Simulation summary

1. monoclinic intermetallic Pd$_{4}$Ag$_{5}$ in C2/m, copper substitutional on palladium (next to 8 Ag and 4 Pd), 1-in-16 replacement: DFT (PBEsol) density of electronic states g(E) within roughly 0.4 eV on either side of the Fermi level 0.452 states/eV per atom
2. La2RhPtP2 in P3m1, neutral La vacancy, 54-atom cell: hybrid DFT (HSE06) density of electronic states g(E) within roughly 0.4 eV on either side of the Fermi level 0.282 states/eV per atom
3. Sr5Au2Ag in Fmmm, Ni substituting for Au, 1 in 8: hybrid DFT (HSE06) density of electronic states g(E) within roughly 0.4 eV on either side of the Fermi level 0.543 states/eV per atom
4. orthorhombic cobalt nickel silicide CoNi$_{3}$Si$_{8}$ in Fmmm, arsenic substitutional on silicon, 1-in-16 replacement: DFT (PBEsol) density of electronic states g(E) within roughly 0.4 eV on either side of the Fermi level 0.228 states/eV per atom
5. tetragonal intermetallic Ti$_{3}$MoNi$_{2}$ in P4/mmm, neutral titanium monovacancy (next to 4 Mo, 4 Ni and 6 Ti), periodic cell with 24 atoms: DFT (PBEsol) density of electronic states g(E) within roughly 0.4 eV on either side of the Fermi level 1.082 states/eV per atom
6. orthorhombic Sb1 Sc5 Si2 in Fmmm, neutral scandium monovacancy (4-fold site), periodic cell with 32 atoms: hybrid DFT (HSE06) density of electronic states g(E) within roughly 0.4 eV on either side of the Fermi level 0.786 states/eV per atom
7. trigonal Se1 Te7 Ti1 Zr3 in P3m1: MS0 (remark: doubtful: the k-mesh, or the interpolation on it, may be too coarse) density of electronic states g(E) within roughly 0.4 eV on either side of the Fermi level 0.351 states/eV per atom
8. cubic intermetallic Rh$_{3}$Sn in Pm$\bar{3}$m, zinc substitutional on tin, Zn doping level: 25%: WC+SOC density of electronic states g(E) within roughly 0.4 eV on either side of the Fermi level 1.146 states/eV per atom
9. Mg2RuGa3 in R-3m, Zn substituting for Ga, 1 in 12: hybrid DFT (HSE06) density of electronic states g(E) within roughly 0.4 eV on either side of the Fermi level 0.319 states/eV per atom
10. Nb5In in P4/mmm, neutral Nb vacancy (next to 14 Nb), 24-atom cell: hybrid DFT (HSE06) density of electronic states g(E) within roughly 0.4 eV on either side of the Fermi level 0.726 states/eV per atom
11. cubic intermetallic Ca$_{4}$Ir in Pm$\bar{3}$m, neutral iridium monovacancy, periodic cell with 40 atoms: DFT (PBEsol) density of electronic states g(E) within roughly 0.4 eV on either side of the Fermi level 0.706 states/eV per atom
12. monoclinic palladium zirconium molybdenum selenide PdZrMoSe$_{6}$ in Cm, neutral selenium monovacancy (site 1 of 6), periodic cell with 27 atoms: r2SCAN+rVV10 density of electronic states g(E) within roughly 0.4 eV on either side of the Fermi level 0.284 states/eV per atom
13. rhombohedral intermetallic Sc$_{2}$Mn$_{3}$Al in R$\bar{3}$m, lutetium substitutional on scandium, 1-in-8 replacement: HSEsol density of electronic states g(E) within roughly 0.4 eV on either side of the Fermi level 0.528 states/eV per atom
14. rhombohedral magnesium nickel iridium oxide MgNi$_{2}$IrO$_{6}$ in R3, tin substitutional on nickel (site 1 of 2), 1-in-8 replacement: DFT (PBEsol) density of electronic states g(E) within roughly 0.4 eV on either side of the Fermi level 0.507 states/eV per atom, spin polarization near E$_{F}$ 24.59 %, total spin moment m$_{s}$ of the cell 4.006 Bohr magnetons, maximum spin magnetic moment on a single atom 0.744 Bohr magnetons
15. tetragonal intermetallic Ba$_{2}$Pt$_{3}$AuGa$_{4}$ in P$\bar{4}$m2, neutral platinum monovacancy (4-fold site), periodic cell with 30 atoms: hybrid DFT (HSE06) density of electronic states g(E) within roughly 0.4 eV on either side of the Fermi level 0.508 states/eV per atom
16. tetragonal intermetallic TiCo$_{2}$Al$_{5}$ in I4/mmm, neutral carbon in an interstitial position, periodic cell with 32 atoms: hybrid DFT (HSE06) density of electronic states g(E) within roughly 0.4 eV on either side of the Fermi level 0.233 states/eV per atom
17. orthorhombic zirconium aluminum antimonide Zr$_{5}$Al$_{2}$Sb in Fmmm: DFT (LDA) density of electronic states g(E) within roughly 0.4 eV on either side of the Fermi level 1.159 states/eV per atom
18. trigonal calcium yttrium nickel arsenide CaYNi$_{2}$As$_{2}$ in P$\bar{3}$m1: EV93 density of electronic states g(E) within roughly 0.4 eV on either side of the Fermi level 0.538 states/eV per atom
19. tetragonal barium tin germanide BaSn$_{2}$Ge$_{2}$ in I4/mmm, neutral carbon in an interstitial position, periodic cell with 25 atoms: hybrid DFT (HSE06) (remark: doubtful) density of electronic states g(E) within roughly 0.4 eV on either side of the Fermi level 0.319 states/eV per atom
20. double perovskite Sr₂CoMoO₆ in I4/m, No. 87, calcium dopant on a strontium site, site fraction 1/6: DFT (PBEsol) (remark: not the ground state) density of electronic states g(E) within roughly 0.4 eV on either side of the Fermi level 0.340 states/eV per atom, spin polarization near E$_{F}$ -72.00 %, total spin moment m$_{s}$ of the cell 9 Bohr magnetons, maximum spin magnetic moment on a single atom 2.568 Bohr magnetons
21. tetragonal intermetallic Ti$_{12}$NiAl$_{3}$ in P4/mmm: hybrid DFT (HSE06) density of electronic states g(E) within roughly 0.4 eV on either side of the Fermi level 0.849 states/eV per atom
22. monoclinic intermetallic RuRhCo$_{2}$Ni in Cm: r2SCAN+rVV10 density of electronic states g(E) within roughly 0.4 eV on either side of the Fermi level 1.134 states/eV per atom, spin polarization near E$_{F}$ -15.11 %, maximum spin magnetic moment on a single atom 2.033 Bohr magnetons
23. Ti$_{2}$AlC MAX phase in P6$_{3}$/mmc, rhodium substitutional on titanium, 1-in-16 replacement: vdW-DF3-opt1 density of electronic states g(E) within roughly 0.4 eV on either side of the Fermi level 0.482 states/eV per atom
24. orthorhombic iridium copper boride IrCuB in Fdd2, neutral copper monovacancy, periodic cell with 24 atoms: hybrid DFT (HSE06) density of electronic states g(E) within roughly 0.4 eV on either side of the Fermi level 0.171 states/eV per atom